With LAK on r2SCAN geometries, we obtain for an O atom (bonded to 1 In, 1 Ga and 1 Zn; 2.75 Å from the defect) at interstitial H (charge -1; as a hydroxyl; nearest metals Zn at 2.6 Å, In at 2.7 Å, Ga at 2.7 Å, Zn at 2.8 Å and Ga at 2.9 Å) in amorphous InGaZnO4 of low density (4.75 g/cm³) (remark: such values missed their lab check; a learned potential made the glass; metals trap two of the electrons, and in HSE06 such forms are almost never as stable as charge +1; includes a lasting rearrangement of the glass) a ¹⁷O quadrupole coupling C_Q (eQV_zz/h) of 4.11 MHz.